InGaAs2 (112) (P-4m2) [zincblende (110)] with a BaSrTi2O6 (100) (I4mm) [perovskite (110)] overlayer was studied in r2SCAN+rVV10 with HSE06 band edges, where its valence band offset ΔEv (positive if lower in the substrate) equals -3.34 eV and its conduction band offset ΔEc (positive if lower in the substrate) equals -0.60 eV.
BaZnOS (001) (Cmcm) with a SnSe2 (0001) (P-3m1) overlayer was studied in r2SCAN+rVV10 with HSE06 band edges, where its valence band offset ΔEv (positive if lower in the substrate) equals -0.54 eV and its conduction band offset ΔEc (positive if lower in the substrate) equals -2.65 eV.
Within r2SCAN+rVV10 with HSE06 band edges, ScN (100) (Fm-3m) with a CuInO2 (01-12) (R-3m) overlayer is found to have a valence band offset ΔEv (positive if lower in the substrate) of -0.59 eV and a conduction band offset ΔEc (positive if lower in the substrate) of 0.17 eV.
SrTiO3 (100) (Pm-3m) with a Ca2PI (10-14) (R-3m) overlayer was studied in r2SCAN+rVV10 with HSE06 band edges, where its valence band offset ΔEv (positive if lower in the substrate) equals 2.54 eV and its conduction band offset ΔEc (positive if lower in the substrate) equals 1.53 eV.
GaSb (110) (F-43m) with a HfS3 (001) (P2_1/m) overlayer was studied in r2SCAN+rVV10 with HSE06 band edges, where its valence band offset ΔEv (positive if lower in the substrate) equals -1.74 eV and its conduction band offset ΔEc (positive if lower in the substrate) equals -0.42 eV.
SnO2 (110) (P4_2/mnm) with a Ca5P3O12F (11-20) (P6_3/m) overlayer was studied in r2SCAN+rVV10 with HSE06 band edges, where its valence band offset ΔEv (positive if lower in the substrate) equals -0.36 eV and its conduction band offset ΔEc (positive if lower in the substrate) equals 4.33 eV.
Within r2SCAN+rVV10 with HSE06 band edges, XeF2 (101) (I4/mmm) with a SrO2 (001) (I4/mmm) overlayer is found to have a valence band offset ΔEv (positive if lower in the substrate) of 2.01 eV and a conduction band offset ΔEc (positive if lower in the substrate) of 2.84 eV.
ZnSe (110) (F-43m) with an YSF (10-10) (P6_3/mmc) overlayer was studied in r2SCAN+rVV10 with HSE06 band edges, where its valence band offset ΔEv (positive if lower in the substrate) equals -0.73 eV and its conduction band offset ΔEc (positive if lower in the substrate) equals 0.46 eV.
Ge (110) (Fd-3m) with a Si (110) (Fd-3m) overlayer, fit 3 was studied in r2SCAN+rVV10 with dielectric-dependent hybrid r2SCAN band edges, where its valence band offset ΔEv (positive if lower in the substrate) equals -0.88 eV. Measurements on the interface of Si with Ge find a valence band offset of 0.39 eV (Ge's edge is the higher, (001) face, Ge deposited by CVD on (001) Si, probably not pseudomorphic, reverse-bias capacitance).
Within r2SCAN+rVV10 with HSE06 band edges, Ag2BaS2 (10-11) (P-3m1) with a HfZrO4 (101) (P-1) [baddeleyite (-101)] overlayer is found to have a valence band offset ΔEv (positive if lower in the substrate) of -1.73 eV and a conduction band offset ΔEc (positive if lower in the substrate) of 1.65 eV.
AlP (110) (F-43m) with an InGaP2 (112) (P-4m2) [zincblende (110)] overlayer was studied in r2SCAN+rVV10 with HSE06 band edges (remark: not checked against measurements), where its valence band offset ΔEv (positive if lower in the substrate) equals 0.76 eV and its conduction band offset ΔEc (positive if lower in the substrate) equals 0.27 eV.
AgAlO2 (10-10) (P6_3/mmc) with a BaZnF4 (010) (Cmc2_1) overlayer was studied in r2SCAN+rVV10 with HSE06 band edges, where its valence band offset ΔEv (positive if lower in the substrate) equals -3.88 eV and its conduction band offset ΔEc (positive if lower in the substrate) equals 0.41 eV.